- O at the asymmetric 52.2° grain boundary (3 -4 0)/(2 -11 10) (Σ75) in bcc Mo, lowest arrangement found, 5.37 solute atoms per nm²: LAK + Landauer transport (remark: the same calculation in r2SCAN missed its lab check on pure metals' clean boundaries; a lower structure may exist) increase in resistance-area product over the clean boundary 0.294 fΩ m², area-normalized resistance 1.29 fΩ m², electron reflection coefficient R (mean), (3 -4 0) side incidence 59.8 %, electron reflection coefficient R (mean), (2 -11 10) side incidence 59.2 %, G/A (Landauer) 0.4603 ×10¹⁵ S/m²
- Al at the symmetric (10-11)[1-210] tilt GB in Ru (hcp), on Ru sites, solute coverage 2.53 atoms/nm²: LAK + Landauer transport (remark: the same calculation in r2SCAN missed its lab check on pure metals' clean boundaries; may not be converged) increase in resistance-area product over the clean boundary 0.28 fΩ m², area-normalized resistance 0.568 fΩ m², mean electron reflectance 48.1 %, G/A (Landauer) 0.8456 ×10¹⁵ S/m²
- nickel at a Σ3 (112)[1-10] symmetrical tilt grain boundary in face-centered cubic copper, on Cu sites, solute coverage 1.6 atoms/nm²: r²SCAN + Landauer transport (remark: this method missed its lab check on pure metals' clean boundaries; the solute hardly binds there; the solute's site lies off the boundary plane; may not be converged) increase in resistance-area product over the clean boundary 0.016 fΩ m², area-normalized resistance 0.121 fΩ m², mean electron reflectance 12.0 %, G/A (Landauer) 0.9910 ×10¹⁵ S/m²
- copper at the Σ5 [001](210) symmetrical tilt grain boundary in fcc iridium, on Ir sites, solute coverage 3.03 atoms/nm²: r²SCAN + Landauer transport (remark: this method missed its lab check on pure metals' clean boundaries; may not be converged) increase in resistance-area product over the clean boundary 0.284 fΩ m², area-normalized resistance 0.739 fΩ m², mean electron reflectance 60.2 %, G/A (Landauer) 0.8143 ×10¹⁵ S/m²
- chlorine at the Σ5 [001](210) symmetrical tilt grain boundary in fcc rhodium, on Rh sites, solute coverage 3.1 atoms/nm²: LAK + Landauer transport (remark: the same calculation in r2SCAN missed its lab check on pure metals' clean boundaries) increase in resistance-area product over the clean boundary 0.192 fΩ m², area-normalized resistance 0.494 fΩ m², mean electron reflectance 53.9 %, G/A (Landauer) 1.092 ×10¹⁵ S/m²
- Ni-site Al in the Σ5 (310)/[001] symmetric tilt GB of NiAl with the CsCl structure, with 3.86 solute atoms per square nanometre: r²SCAN + Landauer transport (remark: this method missed its lab check on pure metals' clean boundaries; the solute changed the boundary's structure; may not be converged) increase in resistance-area product over the clean boundary 0.262 fΩ m², area-normalized resistance 0.837 fΩ m², mean electron reflectance 45.6 %, G/A (Landauer) 0.5447 ×10¹⁵ S/m²
- CsCl-type RuAl Σ3 (111)[1-10] symmetric tilt boundary with interstitial F, with 3.24 solute atoms per square nanometre: LAK + Landauer transport (remark: the same calculation in r2SCAN missed its lab check on pure metals' clean boundaries; may not be converged) increase in resistance-area product over the clean boundary -0.12 fΩ m², area-normalized resistance 1.40 fΩ m², mean electron reflectance 66.1 %, G/A (Landauer) 0.4706 ×10¹⁵ S/m²